Computed values

Formula, Space group, Case, Theory, Remark, Result
monoclinic Pd3PtNi6, Cm, "Cm-type order, 36% pairs of dissimilar atoms", PET-OMat-S (machine-learned potential), -, atomic volume 12.8 Å³ per atom
tetragonal Fe3Co3Ni, I4mm, -, EAM (force field), without LO-TO splitting, highest optical phonon frequency at Γ 299 cm^-1
EuHg, R-3m, -, DFT-PBEsol, -, crystallographic density D_x 9.359 g/cm^3; average nearest-neighbour interatomic distance 3.194 angstrom; lattice parameter a 4.109 angstrom; length of lattice vector c 12.83 angstrom; min. NN distance for Hg 3.194 angstrom
Al2Se5, C2/m, at 4.5 GPa, rev-vdW-DF2, -, hole conductivity effective mass (directional harmonic mean) 0.792 m_e
tetragonal MgBeSi2As4, I-4, -3% biaxial strain parallel to (001), LAK, -, effective mass of electrons 0.35 m_e
tetragonal Ni3Pt4Cu, P4/mmm, -, MS0, -, density of states within about 0.2 eV of the Fermi energy 0.661 states/eV per atom; spin polarization near the Fermi level -43.65 %; maximum local spin moment 1.120 μB
CeLi2Au3, P4/mmm, -, DFT-PBEsol, without LO-TO splitting, highest optical phonon frequency at Γ 396 cm^-1
cubic calcium nitride fluoride, Fd-3m, -, PET-MAD-S 1.6 (machine-learned potential), without LO-TO splitting, highest optical phonon frequency at Γ 537 cm^-1